First-principles data

1. InGaZnO4 (amorphous, low density, 4.75 g/cm³), O atom (bonded to 1 In, 1 Ga and 1 Zn; to 1 In, 1 Ga and 2 Zn without the defect; 2.65 Å from the defect) at an O vacancy holding one H (charge +1; as H on metal; the missing O was bonded to 1 In, 1 Ga and 1 Zn; nearest metals In at 2.0 Å, Zn at 2.0 Å, Ga at 3.4 Å, In at 3.6 Å and Zn at 4.1 Å): r2SCAN (remark: such values missed their lab check; a learned potential made the glass; the sign means little, as η is near 1) quadrupole coupling C_Q of ¹⁷O -3.35 MHz, field-gradient asymmetry η 0.94